{"compound": "Ga8Te3Se4S", "space_group": "Pm", "system": "neutral Te vacancy (V_{Te}) (site 3 of 3), 32-atom supercell, elemental reference states", "method": "LDA", "remark": "doubtful: it includes the strain energy of another functional's geometry", "defect formation enthalpy ΔHf [eV]": 2.53}
{"compound": "MgRhSi2", "space_group": "Cmcm", "system": "neutral Si vacancy, 32-atom cell, from the pure elements", "method": "PBEsol", "defect formation enthalpy ΔHf [eV]": 1.63}
{"compound": "Ag2Ti2HfS6", "space_group": "P-31m", "system": "neutral S on the Ag site (S_{Ag}), 33-atom supercell, elemental reference states", "method": "PET-OMat-S (machine-learned potential)", "defect formation enthalpy ΔHf [eV]": 1.02}
{"compound": "Mg2Au2Ag", "space_group": "P4/mbm", "system": "neutral Mg-on-Ag antisite, 30-atom cell, from the pure elements", "method": "vdW-DF2", "defect formation enthalpy ΔHf [eV]": -0.63}